| Compound | Space group | Method | Remark | Result |
|---|---|---|---|---|
| Li2YO6I | R-3 | PBEsol | doubtful | directionally averaged hole effective mass (harmonic mean) 2.610 mₑ |
| tetragonal Al4GeAs2Se | I-42m | LDA | doubtful | directionally averaged hole effective mass (harmonic mean) 0.498 mₑ |
| monoclinic InAl2GaTeSe3 | Cm | r2SCAN+D3(BJ) | - | directionally averaged hole effective mass (harmonic mean) 0.403 mₑ; highest Γ-point phonon frequency of the simulation cell 374.6 cm-1; InGa3TeSe3–InAl3TeSe3 mixing energy (Cm endmembers as reference) -15.41 meV atom⁻¹ |
| monoclinic lutetium bismuth oxide LuBiO4 | C2/c | PBEsol | doubtful: two programs disagree under PBEsol | directionally averaged hole effective mass (harmonic mean) 2.498 mₑ |
| tetragonal gold aluminum gallium sulfide Au2AlGaS4 | I-4 | r2SCAN+D4 | - | directionally averaged hole effective mass (harmonic mean) 0.474 mₑ |
| CuNO3 | R-3c | PBEsol | - | directionally averaged hole effective mass (harmonic mean) 1.893 mₑ; G_VRH 23.77 GPa; Young's modulus E in the Hill approximation 65.31 GPa; elastic tensor component C11 141.8 GPa; elastic tensor component C12 88.54 GPa |
| LiSrAs | P4/nmm | PBEsol | doubtful | directionally averaged hole effective mass (harmonic mean) 0.267 mₑ |
| rhombohedral calcium aluminum sulfide CaAl2S4 | R-3m | r2SCAN+rVV10 | - | directionally averaged hole effective mass (harmonic mean) 0.832 mₑ |
| orthorhombic Na3Sr3Zn3Bi2As | Imm2 | optPBE-vdW | doubtful: the gap is so narrow that the bands may be inverted | directionally averaged hole effective mass (harmonic mean) 0.354 mₑ |
| hexagonal InGaSSe | P6_3mc | r2SCAN | - | directionally averaged hole effective mass (harmonic mean) 0.419 mₑ |
| Mg4ZnCdO6 | C2/m | PBEsol | doubtful | directionally averaged hole effective mass (harmonic mean) 1.432 mₑ |
| orthorhombic cesium copper sulfide CsCuS | Cmcm | r2SCAN | doubtful | directionally averaged hole effective mass (harmonic mean) 1.584 mₑ |